DFT results

GaZr2Sb in P2_1/m by DFT-r2SCAN => 4d orbital population per Zr atom (occupied states) 3.2, occupied Zr 4d band centre relative to EF -2.21 eV, 4s orbital population per Ga atom (occupied states) 1.2, occupied Ga 4s band centre relative to EF -6.92 eV, 4p orbital population per Ga atom (occupied states) 2.3, occupied Ga 4p band centre relative to EF -3.12 eV
InNa3Rb2O4 in Pnnm by DFT-HSE06 => calculated band gap 3.49 eV